DFT results

[PET-OMat-S (machine-learned potential)] Al1 Co1 Ni2 [No. 166]: volume = 11.6 Å³/atom
[PET-OMat-S (machine-learned potential)] Cu4 Mg1 Tl1 [No. 216]: lowest optical phonon at the zone centre (negative if imaginary) = 68.47 cm⁻¹